| Crystal | Space group | Case | Theory | Result | lab value |
|---|---|---|---|---|---|
| BGaInP₃ | Cm, #8 | - | PBE | D_calc 4.188 g cm⁻³; mean nearest-neighbor separation 2.207 Å; lattice parameter a 20.22 Å; unit-cell parameter b 3.713 Å; c 6.091 Å; cell angle beta (conventional cell) 90.13 deg | - |
| TaCrCN | R3m | - | PBEsol | D_calc 10.99 g cm⁻³; mean nearest-neighbor separation 2.081 Å; lattice parameter a 3.064 Å; c 14.44 Å; average distance from the Cr site to its 6 nearest neighbors 2.116 Å | - |
| ReSe₄V | P6̄m2, #187 | - | PBE+D3(BJ) | D_calc 8.061 g cm⁻³; mean nearest-neighbor separation 2.495 Å; lattice parameter a 3.295 Å; c 12.12 Å; average distance from the V site to its 6 nearest neighbors 2.472 Å | - |
| BaO₆SrZr₂ | P4/mmm, #123 | - | PBEsol | D_calc 5.830 g cm⁻³; mean nearest-neighbor separation 2.240 Å; lattice parameter a 4.154 Å; c 8.307 Å; average distance from the Zr site to its 6 nearest neighbors 2.077 Å | - |
| Li4PdCdPb2 | R3m | - | PBE | D_calc 7.135 g cm⁻³; mean nearest-neighbor separation 2.803 Å; lattice parameter a 4.757 Å; c 23.55 Å; average distance from the Pb site to its 14 nearest neighbors 3.121 Å | - |
| AsLa | F4̄3m, #216 | - | PBE | D_calc 4.502 g cm⁻³; mean nearest-neighbor separation 2.948 Å; lattice parameter a 6.808 Å; shortest La–X distance (X any atom) 2.948 Å | - |
| AgKS₃Zr | Cmcm, #63 | - | PBE | D_calc 3.920 g cm⁻³; mean nearest-neighbor separation 2.617 Å; lattice parameter a 3.854 Å; unit-cell parameter b 14.50 Å; c 10.13 Å; average distance from the Ag site to its 4 nearest neighbors 2.487 Å | - |
| InNi₂Sn | Fm3̄m, #225 | - | PBE | D_calc 9.139 g cm⁻³; mean nearest-neighbor separation 2.746 Å; lattice parameter a 6.342 Å; average distance from the Sn site to its 14 nearest neighbors 2.928 Å | - |
| GeSc₂Te₄ | Fmmm, #69 | - | PBEsol | D_calc 5.779 g cm⁻³; mean nearest-neighbor separation 2.878 Å | - |
| MgBeSe2 | P63mc | - | PBE | D_calc 3.616 g cm⁻³; mean nearest-neighbor separation 2.330 Å; lattice parameter a 3.926 Å; c 13.16 Å; average distance from the Be site to its 4 nearest neighbors 2.332 Å | - |
| CrHfN₂ | P3m1, #156 | - | PBEsol | D_calc 8.721 g cm⁻³; mean nearest-neighbor separation 1.980 Å; lattice parameter a 3.322 Å; c 5.150 Å; average distance from the Cr site to its 4 nearest neighbors 1.950 Å | - |
| Cd₂MgSe₃ | Immm, #71 | - | PBEsol | D_calc 6.183 g cm⁻³; mean nearest-neighbor separation 2.771 Å; lattice parameter a 3.948 Å; unit-cell parameter b 5.581 Å; c 11.85 Å; average distance from the Se site to its 6 nearest neighbors 2.792 Å | - |
| C₂O₁₀Si₃ | C2, #5 | - | r²SCAN | D_calc 1.984 g cm⁻³; mean nearest-neighbor separation 1.476 Å; lattice parameter a 8.922 Å; unit-cell parameter b 10.95 Å; c 6.271 Å; cell angle beta (conventional cell) 132.8 deg | - |
| L11 CuPt | R3̄m, #166 | - | r²SCAN | D_calc 15.74 g cm⁻³; mean nearest-neighbor separation 2.650 Å; lattice parameter a 2.716 Å; c 12.82 Å; shortest Pt–X distance (X any atom) 2.650 Å | a = 2.7, c = 12.9 Å (L1_1 (rhombohedral, ordered)); CuPt (hongshiite, R-3m): density 15.75 g/cm³ |
| AlGaInN₃ | Cm, #8 | Cm order with 57% unlike pairs | PBEsol | D_calc 5.722 g cm⁻³; mean nearest-neighbor separation 1.946 Å; lattice parameter a 5.652 Å; unit-cell parameter b 9.798 Å; c 5.652 Å; cell angle beta (conventional cell) 109.9 deg | - |
| Co2NF | P-4m2 | - | PBEsol | D_calc 6.268 g cm⁻³; mean nearest-neighbor separation 1.837 Å; lattice parameter a 2.731 Å; c 5.358 Å; average distance from the F site to its 4 nearest neighbors 2.088 Å | - |
| AsAuSi | F4̄3m, #216 | - | PBEsol | D_calc 8.498 g cm⁻³; mean nearest-neighbor separation 2.670 Å; lattice parameter a 6.166 Å; average distance from the Au site to its 8 nearest neighbors 2.670 Å | - |
| AuCs₂I₆Sc | P4/mmm, #123 | - | r²SCAN | D_calc 4.971 g cm⁻³; mean nearest-neighbor separation 3.104 Å; lattice parameter a 5.771 Å; c 12.73 Å; average distance from the Sc site to its 6 nearest neighbors 2.877 Å | - |
| CK | I4₁/acd, #142 | - | PBEsol | D_calc 1.653 g cm⁻³; mean nearest-neighbor separation 2.123 Å; lattice parameter a 7.548 Å; c 14.41 Å; average distance from the K site to its 6 nearest neighbors 3.024 Å | density 1.62 g/cm³ (X-ray), a = 7.58, c = 14.69 Å |
| Al₂CoCu | P4/mmm, #123 | - | PBE | D_calc 5.878 g cm⁻³; mean nearest-neighbor separation 2.503 Å; lattice parameter a 2.878 Å; c 6.018 Å; average distance from the Cu site to its 8 nearest neighbors 2.590 Å | - |
| BaCrS₂ | P4/nmm, #129 | - | PBEsol | D_calc 4.560 g cm⁻³; mean nearest-neighbor separation 2.544 Å; lattice parameter a 4.539 Å; c 8.958 Å; average distance from the Cr site to its 5 nearest neighbors 2.389 Å | - |
| MoO₁₂Re₃ | Im3̄m, #229 | - | LDA | D_calc 6.641 g cm⁻³; mean nearest-neighbor separation 1.872 Å; lattice parameter a 7.509 Å; Re-site bond distance averaged over the first neighbor shell 1.873 Å | - |
| B2 AlPt | Pm3̄m, #221 | - | PBE | D_calc 12.52 g cm⁻³; mean nearest-neighbor separation 2.675 Å; lattice parameter a 3.088 Å; average distance from the Pt site to its 8 nearest neighbors 2.675 Å | AlPt (P213): density 12.8 g/cm³ (X-ray) |
| Ta6AlSiC4 | P-6m2 | - | PBEsol | D_calc 12.77 g cm⁻³; mean nearest-neighbor separation 2.280 Å; lattice parameter a 3.098 Å; c 18.60 Å; Ta-site bond distance averaged over the first neighbor shell 2.196 Å | - |